First-principles data

Within optB88-vdW, a neutral Pd vacancy (site 2 of 3) in Ca4RhPd3 in P4/mmm (32-atom cell) is found to have an electronic density of states near the Fermi level (within about 0.4 eV) of 0.407 states/eV per atom. AgCuHfP2 in #8 was studied in AM05, where its electronic density of states near the Fermi level (within about 0.4 eV) equals 0.143 states/eV per atom. Within LAK, V12Mo2SiGe in Fm-3 is found to have an electronic density of states near the Fermi level (within about 0.4 eV) of 0.839 states/eV per atom. Within BEEF-vdW, a Ni-on-Rh substitution (site 2 of 2) in NbRh in #51 (on 1 of 12 sublattice sites) (remark: doubtful: the average over energy may be far from the value at the Fermi level itself, and can even change the other way) is found to have an electronic density of states near the Fermi level (within about 0.4 eV) of 0.911 states/eV per atom. Within DFT-HSE06, a neutral Y vacancy (12-fold site) in Y2Ge in P31m (27-atom cell) is found to have an electronic density of states near the Fermi level (within about 0.4 eV) of 0.787 states/eV per atom. hexagonal NTa2 in #162 was studied in rev-vdW-DF2, where its electronic density of states near the Fermi level (within about 0.4 eV) equals 0.374 states/eV per atom. Within r²SCAN+rVV10, a Zn-on-Hf substitution in 1T-HfTe2 in #164 (on 1 of 9 sublattice sites) is found to have an electronic density of states near the Fermi level (within about 0.4 eV) of 0.284 states/eV per atom. Within DFT-HSE06, a Sn-on-Ge substitution in Ge3Hf3Ti2 in #193 (on 1 of 12 sublattice sites) is found to have an electronic density of states near the Fermi level (within about 0.4 eV) of 0.384 states/eV per atom.